Formula, Space group, Case, Functional, Remark, Result
clean Ru(0001), -, "O atom (bonded to C and Si) of intact adsorbed Si(nPr)(OMe)3, adsorbate coverage of 0.63 per nm²", PBEsol ΔSCF on r2SCAN+rVV10 geometries, not checked against measurements, "core-level O 1s binding-energy shift (relative to O bonded to C and Si in gaseous Si(nPr)(OMe)3, after adding the adsorbate-free surface's work function) 0.34 eV"
amorphous phase of In-Ga-Zn-O with 3:2:1 cation stoichiometry, -, "O atom (neighbours Ga at 1.90 Å (which has 5 O), Zn at 1.99 Å (5 O), In at 2.10 Å (6 O); 2.47 Å from the defect) at an O vacancy (charge 0; the missing O was bonded to 1 In and 2 Ga; nearest metals Ga at 1.5 Å, Ga at 1.7 Å, In at 2.7 Å, Ga at 3.3 Å and Zn at 3.6 Å)", HSE06 ΔSCF on r2SCAN geometries, not checked against measurements; a learned potential made the glass, core-level O 1s binding-energy shift (relative to its element's mean in the defect-free film) -0.22 eV
SiO2/4H-SiC (polar faces), -, O atom (bonded to 1 Si at 1.60 Å and 1 Sb at 2.01 Å with an angle of 112°; bonded to the added Sb; 2.9 Å into the amorphous SiO2 from the interface at the Si face (0001) of 4H-SiC) at a Si dangling bond (backed by three O) with Sb in place of the Si (charge 0; 4.8 Å into the amorphous SiO2 from the interface at the Si face (0001) of 4H-SiC) in a stack, HSE06 ΔSCF, atoms' shifts narrowly missed their lab check; one small model of the interface, core-level O 1s binding-energy shift (relative to the same atom without the defect) -1.00 eV
amorphous ZrO2 film on amorphous SiO2, -, O atom (bonded to 1 Si at 1.63 Å and 2 Zr at 2.17 to 2.33 Å; 4.8 Å from the defect's centre; 0.1 Å into the amorphous ZrO2 from the interface) at an O vacancy (charge +2; 2.8 Å into the amorphous ZrO2 from the interface) in a stack, HSE06 ΔSCF, atoms' shifts narrowly missed their lab check; one small model of the interface; includes a wider rearrangement of the stack; atoms move off their sites, core-level O 1s binding-energy shift (relative to the mean line inside the amorphous ZrO2 without the defect) 1.27 eV
rutile titanium dioxide, #136, "titanium-site gold, charge +1, atom: O with 2 Ti at 1.98 to 2.00 Å and 1 Au at 1.99 Å, 2.0 Å from the defect", HSE06 ΔSCF on r2SCAN geometries, such values missed their lab check, core-level O 1s binding-energy shift (relative to the perfect crystal) 0.41 eV
amorphous ZrO2 film on amorphous Al2O3, -, O atom (bonded to 3 Zr at 2.02 to 2.15 Å; 2.8 Å from the defect's centre; 4.3 Å into the amorphous ZrO2 from the interface) at an O vacancy (charge +2; 5.6 Å into the amorphous ZrO2 from the interface) in a stack, PBEsol ΔSCF on HSE06 geometries, atoms' shifts narrowly missed their lab check; one small model of the interface; includes a wider rearrangement of the stack, core-level O 1s binding-energy shift (relative to the mean line inside the amorphous ZrO2 without the defect) 0.11 eV; initial-state part of the O 1s shift (relative to the mean line inside the amorphous ZrO2 without the defect) 0.08 eV; final-state (screening) part of the O 1s shift (relative to the mean line inside the amorphous ZrO2 without the defect) 0.03 eV
amorphous Ga-Zn mixed oxide with a molar Ga-to-Zn ratio of 5:1, -, "O atom (neighbours Ga at 1.89 Å (which has 5 O), Ga at 2.00 Å (5 O), Zn at 2.06 Å (5 O), Ga at 2.07 Å (5 O); 3.49 Å from the defect) at interstitial H (charge -1; as H on metal; nearest metals Ga at 1.6 Å, Ga at 2.7 Å, Ga at 3.2 Å, Ga at 3.2 Å and Zn at 3.4 Å)", LAK ΔSCF on r2SCAN geometries, "not checked against measurements; a learned potential made the glass; usually not the lowest form at this charge; includes a lasting rearrangement of the glass; without the cell's charged background, about 0.2 eV higher per unit of positive charge", core-level O 1s binding-energy shift (relative to its element's mean in the defect-free film) -0.77 eV
α-quartz silica, -, "oxygen-site sulfur paired with silicon-site zirconium, charge +2, atom: O with 1 Si at 1.71 Å, 1 S at 1.78 Å and 1 Zr at 2.15 Å, 1.6 Å from the defect", r2SCAN ΔSCF, such values missed their lab check, core-level O 1s binding-energy shift (relative to the perfect crystal) 2.98 eV; initial-state part of the O 1s shift (relative to the perfect crystal) 4.03 eV; final-state (screening) part of the O 1s shift (relative to the perfect crystal) -1.05 eV
amorphous In-Ga oxide (In:Ga = 1:2), -, "O atom (neighbours Ga at 1.86 Å (which has 5 O), Ga at 1.90 Å (5 O), In at 2.09 Å (5 O)), defect-free, quenched sample 8", r2SCAN ΔSCF, not checked against measurements; a learned potential made the glass, core-level O 1s binding-energy shift (relative to its element's mean in the defect-free film) -0.48 eV
amorphous In-Zn mixed oxide with a molar In-to-Zn ratio of 1:1, -, "O atom (neighbours Zn at 1.93 Å (which has 4 O), Zn at 1.95 Å (4 O), Zn at 2.17 Å (4 O), In at 2.20 Å (5 O); 2.61 Å from the defect) at an O vacancy (charge +2; the missing O was bonded to 1 In and 3 Zn; nearest metals In at 1.9 Å, Zn at 2.2 Å, Zn at 2.6 Å, Zn at 3.0 Å and Zn at 3.3 Å)", r2SCAN ΔSCF, "not checked against measurements; a learned potential made the glass; includes a lasting rearrangement of the glass; without the cell's charged background, about 0.2 eV higher per unit of positive charge", core-level O 1s binding-energy shift (relative to its element's mean in the defect-free film) 0.17 eV
amorphous phase of In-Ga-Zn-O with 2:1:3 cation stoichiometry, -, "O atom (of a hydroxyl; neighbours Zn at 2.00 Å (which has 4 O), In at 2.14 Å (5 O), In at 2.15 Å (5 O); H at 0.980 Å; 0.98 Å from the defect) at an O vacancy with two H 3.6 and 3.9 Å away (charge +2; as one H on metal and a hydroxyl; the missing O was bonded to 1 In and 3 Zn; the metals nearest to the vacant site are Zn at 1.7 Å, Zn at 2.2 Å, Zn at 2.2 Å, In at 2.5 Å and Zn at 3.0 Å)", HSE06 ΔSCF on r2SCAN geometries, "a learned potential made the glass; without the cell's charged background, about 0.2 eV higher per unit of positive charge", core-level O 1s binding-energy shift (relative to its element's mean in the defect-free film) 2.03 eV
amorphous phase of In-Ga-Zn-O with 1:3:6 cation stoichiometry, -, "O atom (neighbours Zn at 1.92 Å (which has 3 O), Zn at 1.96 Å (4 O), Zn at 2.03 Å (3 O), In at 2.35 Å (5 O); 2.66 Å from the defect) at an O vacancy (charge 0; the missing O was bonded to 1 Ga and 3 Zn; nearest metals Zn at 1.4 Å, Ga at 1.6 Å, Zn at 2.4 Å, Zn at 2.6 Å and Zn at 3.3 Å)", r2SCAN ΔSCF, not checked against measurements; a learned potential made the glass; includes a lasting rearrangement of the glass, core-level O 1s binding-energy shift (relative to its element's mean in the defect-free film) -0.22 eV